Calculated properties

We ran DFT-r2SCAN on CaCeF6 (P42/m, No. 84) and found that its net magnetic moment μ is 0.00 μ_B/atom.
When Na2Al3Ti2O9 (Cm) is calculated with DFT-r2SCAN, the net magnetic moment μ is 0.00 μ_B/atom.
We ran r²SCAN+U on Fe4F13 (P4/mmm, No. 123) and found that its net magnetic moment μ is 0.00 μ_B/atom.
We ran DFT-r2SCAN on BeCO3 (I-4) and found that its net magnetic moment μ is 0.00 μ_B/atom.
We ran DFT-r2SCAN on La2CoCuI (P-6m2, No. 187) and found that its net magnetic moment μ is 0.00 μ_B/atom.
We ran r²SCAN+U on Ni2TiO4 (I4/mmm, No. 139) and found that its net magnetic moment μ is 0.00 μ_B/atom.
We ran DFT-r2SCAN on LiAlSi2O6 (Aea2, No. 41) and found that its net magnetic moment μ is 0.00 μ_B/atom.
We ran DFT-r2SCAN on CeRh3 (Pm-3m, No. 221) and found that its net magnetic moment μ is 0.00 μ_B/atom.
We ran DFT-r2SCAN on Ca2BN2F (P4/nmm) and found that its net magnetic moment μ is 0.00 μ_B/atom.
We ran DFT-r2SCAN on PrAg4Zn (R3m, No. 160) (remark: 4f moments left out) and found that its net magnetic moment μ is 0.00 μ_B/atom.
We ran DFT-r2SCAN on MgHfPt2Sb2 (I-42d) and found that its net magnetic moment μ is 0.00 μ_B/atom.
We ran DFT-HSE06 on anti-La2O3-type Mg3N2 and found that its net magnetic moment μ is 0.00 μ_B/atom.
We ran r²SCAN+U on Cs2Ni2As2O3(AsO4)2 (P1) and found that its net magnetic moment μ is 0.00 μ_B/atom.
We ran DFT-PBE on BePO2F3 (I212121, No. 24) and found that its net magnetic moment μ is 0.00 μ_B/atom.
When Sr2SnO4 (P42/ncm, No. 138) is calculated with DFT-r2SCAN, the net magnetic moment μ is 0.00 μ_B/atom.
When beta-NaN3 is calculated with DFT-PBE, the net magnetic moment μ is 0.00 μ_B/atom.
When Ra2HgSe2 (P4/nmm, No. 129) is calculated with HSEsol, the net magnetic moment μ is 0.00 μ_B/atom.
When Ag3CuF6 (P4/mnc) is calculated with DFT-r2SCAN, the net magnetic moment μ is 0.00 μ_B/atom.
When La2Zn7 (Cmcm) is calculated with DFT-PBE, the net magnetic moment μ is 0.00 μ_B/atom.
When ZrP2S6 (R3, No. 146) is calculated with DFT-r2SCAN, the net magnetic moment μ is 0.00 μ_B/atom.
When Eu3Cu2P2N (I4/mmm, No. 139) is calculated with DFT-r2SCAN (remark: the magnetic order is undecided), the net magnetic moment μ is 2.52 μ_B/atom.
When Na3Mn3BiP2 (P4/nmm, No. 129) is calculated with r²SCAN+rVV10, the net magnetic moment μ is 0.00 μ_B/atom.
When Ba3Ni2NbO9 (Cm) is calculated with r²SCAN+U (remark: the magnetic order is undecided), the net magnetic moment μ is 0.07 μ_B/atom.
We ran DFT-PBE on ZrGa4 (I4/mmm, No. 139) and found that its net magnetic moment μ is 0.00 μ_B/atom.
When ScBeC (P63/mmc, No. 194) is calculated with DFT-PBE, the net magnetic moment μ is 0.00 μ_B/atom.
When CsCdP (P63/mmc, No. 194) is calculated with r²SCAN+rVV10, the net magnetic moment μ is 0.00 μ_B/atom.
When LiCrO2 (P63mc, No. 186) is calculated with r²SCAN+rVV10, the net magnetic moment μ is 0.00 μ_B/atom.
When CsMoTc2As3 (P21/m, No. 11) is calculated with r²SCAN+rVV10, the net magnetic moment μ is 0.00 μ_B/atom.
We ran DFT-r2SCAN on Mg2Ti3F15 (P2/m, No. 10) (remark: the magnetic order is undecided) and found that its net magnetic moment μ is 0.05 μ_B/atom.
We ran r²SCAN+rVV10 on VBrCl (Pc, No. 7) and found that its net magnetic moment μ is 0.00 μ_B/atom.
We ran DFT-PBE on KBF4 (I41/a, No. 88) and found that its net magnetic moment μ is 0.00 μ_B/atom.
When V5Pd (C2/m) is calculated with DFT-PBE, the net magnetic moment μ is 0.00 μ_B/atom.